Task: estimate the r²SCAN+SOC result for a (110)-oriented surface of ZnRu2V in Fm-3m, no. 225 (t_film = 8.4 Å).
Answer: density of states within about 0.2 eV of the Fermi energy 0.700 states/eV per atom

Q: What does WC give for the (10-10) surface of Mg6Rh2Pd in P-3m1 (7.8 Å film)?
A: The density of states within about 0.2 eV of the Fermi energy is 0.421 states/eV per atom.

Task: estimate the SOGGA result for a (100)-oriented surface of Y4SiAs2Se in I-4m2, no. 119 (t_film = 11.5 Å).
Answer: density of states within about 0.2 eV of the Fermi energy 0.193 states/eV per atom

Q: What does r2SCAN give for the (110) surface of Ca3LaGe2 in Pmc21 (8.5 Å film)?
A: The density of states within about 0.2 eV of the Fermi energy is 0.408 states/eV per atom.

Q: What does HSE06 give for a (110)-oriented surface of PtIrGe4 in I4_1/amd, no. 141 (t_film = 4.2 Å)?
A: The density of states within about 0.2 eV of the Fermi energy is 0.369 states/eV per atom.

Task: estimate the LDA result for NiRu4Hf5 in P4/mmm, no. 123.
Answer: density of states within about 0.2 eV of the Fermi energy 0.615 states/eV per atom

Task: estimate the r2SCAN result for the (010) surface of Ba2In2Bi2P in C2/m (10.8 Å film) (remark: doubtful).
Answer: density of states within about 0.2 eV of the Fermi energy 0.293 states/eV per atom

Q: What does PBEsol give for a (10-10)-oriented surface of Au3Pd in P6_3/mmc, no. 194 (t_film = 9.8 Å)?
A: The density of states within about 0.2 eV of the Fermi energy is 0.317 states/eV per atom.